First-principles data

| crystal | case | method | remark | result |
|---|---|---|---|---|
| polar o-phase (Pca21) ZrO2 (001) film with 3 layers of metal ions and vacuum on both sides | polar c axis, 1 O²⁻ moved from the negative face to the positive face per 1×2 surface supercell of 53 Å² | PBEsol on r2SCAN+rVV10 geometries | not checked against measurements; it may have no barrier to the lower form; rough, as the bare film leaves this phase; only metastable | reaction energy per pair of charges placed on the surfaces, relative to the clean slab (negative if favourable) 2.642 eV |
| unsupported w-GaN(0001) film (P6_3mc, 4 cation layers) | 2×2 cell, with 1 × (N³⁻ added on the positive face and N³⁻ taken off on the negative face) per 35 Å² cell | LDA on r2SCAN+rVV10 geometries | not checked against measurements; unsure, as the film's gap is nearly or fully closed in r2SCAN+rVV10; rough, as the bare film leaves this phase | reaction energy per pair of charges placed on the surfaces, relative to the clean slab (negative if favourable) 2.022 eV |
| polar o-phase (Pca21) Hf0.5Zr0.5O2 (100) film with 2 layers of metal ions and vacuum on both sides | polar axis along c, alternating Hf and Zr planes, 2 H2O adsorbed per 26 Å² surface cell on each side | one-shot HSE06 on r2SCAN+rVV10 orbitals and geometries | the same calculation in r2SCAN+rVV10 missed its lab check; rough, as the bare film leaves this phase | E_ads per H2O on the clean slab (negative if exothermic) -0.988 eV |
| a free-standing (011) film of 8 cation layers cut from polar orthorhombic (Pca21) HfO2 | polar axis c, with 2 × (F⁻ added on the positive face and O replaced by F on the negative face) per 37 Å² cell | HSE06 on r2SCAN+rVV10 geometries | not checked against measurements; includes the effect of the field from its faces' net charge; it may have no barrier to the lower form; rough, as the bare film leaves this phase; only metastable | formation energy per surface charge pair from the bare film and HF, with H2O as byproduct (negative values are favorable) -1.291 eV |
| unsupported w-AlN(0001) film (P6_3mc, 4 cation layers) | 2×2 slab, positive and negative faces covered with OH⁻ and H⁺, respectively, at 3 per 33 Å² each | r2SCAN on r2SCAN+rVV10 geometries | not checked against measurements; rough, as the bare film leaves this phase | ΔE per surface charge pair added by H2O uptake, vs. the bare slab (negative if favorable) -3.436 eV |
| a free-standing (0001) film of 2 cation layers cut from wurtzite (P63mc) ZnO | 2×2 cell, with 2 × (F⁻ added on the positive face and H⁺ added on the negative face) per 36 Å² cell | HSE06 on r2SCAN+rVV10 geometries | not checked against measurements; rough, as the bare film leaves this phase | ΔE per surface charge pair added by HF uptake, vs. the bare slab (negative if favorable) -0.947 eV |